At the DFT (PBEsol) level, Ti4Ga2S (C2/m) shows a formation energy of -0.8 eV per atom.
According to BEEF-vdW, orthorhombic V5AgC2 (Immm, #71) has a formation energy of -0.2 eV per atom.